a Si dangling bond (backed by three O) with B in place of the Si near the interface of SiO2 on Si0.75Ge0.25(001) strained to Si (3.6 Å into the a-SiO2 from interface 2) was studied in r²SCAN (remark: one site in one model; shallow levels aren't counted), where its stable charge across the gap of Si0.75Ge0.25 equals 0.00 e.